DFT results

When Ag20Bi3TcF32 (space group I-4, tetragonal) is calculated with DFT-r2SCAN (remark: the magnetic order is undecided), the largest atomic moment is 2.43 μB, the magnetisation is 0.06 T and the lead of parallel spins over the best other order is 0.0 meV per magnetic atom.

We ran DFT-r2SCAN on Fe2HfAl (space group Fm-3m, cubic) and found that its largest atomic moment is 2.22 μB, its magnetisation is 0.00 T, its size of the spin polarisation at Fermi level is 0.00 % and its lead of parallel spins over the best other order is -46 meV per magnetic atom.

When Ni6PdSi (space group P4/mmm, tetragonal) is calculated with DFT-r2SCAN, the largest atomic moment is 0.71 μB, the magnetisation is 0.39 T, the size of the spin polarisation at Fermi level is 57 % and the lead of parallel spins over the best other order is 10 meV per magnetic atom.

We ran DFT-r2SCAN on CoSn2 (space group I4/mcm, tetragonal) and found that its largest atomic moment is 0.61 μB, its magnetisation is 0.00 T, its size of the spin polarisation at Fermi level is 0.00 % and its lead of parallel spins over the best other order is -20 meV per magnetic atom.

When Ag4AuGa3(SO4)8 (space group C2/m, monoclinic) is calculated with DFT-r2SCAN, the largest atomic moment is 0.80 μB, the magnetisation is 0.00 T and the lead of parallel spins over the best other order is -3.1 meV per magnetic atom.

We ran DFT-r2SCAN on KGdSiO4 (space group Pnma, orthorhombic) (remark: the magnetic order is undecided) and found that its largest atomic moment is 6.85 μB, its magnetisation is 0.78 T and its lead of parallel spins over the best other order is 0.0 meV per magnetic atom.

When Sc3C2 (space group P2/m, monoclinic) is calculated with DFT-r2SCAN (remark: the magnetic order is undecided), the largest atomic moment is 0.06 μB, the magnetisation is 0.00 T and the size of the spin polarisation at Fermi level is 0.00 %.

When MgV3O6 (space group P1, triclinic) is calculated with r2SCAN+U, the largest atomic moment is 1.47 μB, the magnetisation is 0.52 T and the lead of parallel spins over the best other order is 2 meV per magnetic atom.